First-principles data

Compound	Method	Stark dipole (z component) [D]
OV⁰ in 3C-SiC with back C at (+1.4, +1.4, −0.6)% strain	ΔSCF r2SCAN with Berry-phase dipoles	-0.295